First-principles data

compound  case  functional  remark  result
acetic acid adsorbed on bare β-Mo2N(001)  molecular adsorbate, areal density 0.69 nm⁻²  vdW-DF2  the surface is metastable, as it has a lower form  shortest adsorbate–surface C–Mo distance 2.33 Å
CH3CH2CHC/Mo(110)  -  rev-vdW-DF2  some starts fell apart, so it may be short-lived  shortest C-Mo distance (adsorbate C, surface Mo) 2.10 Å; shortest H-Mo distance (adsorbate H, surface Mo) 2.11 Å; longest intra-adsorbate C-C bond length 1.52 Å; C-H bond length of the adsorbed species 1.15 Å